Q: What does RPBE give for chlorine atom replacing aluminum at the Σ3 [1-10](111) symmetric tilt grain boundary in RhAl of CsCl type (one solute atom per 0.61 nm²) (remark: not checked against measurements)?
A: The segregation energy at the most stable site, relative to a substitutional site in bulk RhAl (negative = favorable segregation) is -1.32 eV.